Computed values

| Formula | Symmetry | Theory | Imaginary part of the dielectric constant due to interband transitions at 0.5 eV | Imaginary part of the dielectric constant due to interband transitions at 0.75 eV | Imaginary part of the dielectric constant due to interband transitions at 1 eV | Imaginary part of the dielectric constant due to interband transitions at 1.25 eV | Imaginary part of the dielectric constant due to interband transitions at 1.5 eV | Imaginary part of the dielectric constant due to interband transitions at 2 eV |
|---|---|---|---|---|---|---|---|---|
| Pd7GeSb2 | I4/mmm | r2SCAN meta-GGA | 75 | 82 | 54 | 40 | 27 | 19 |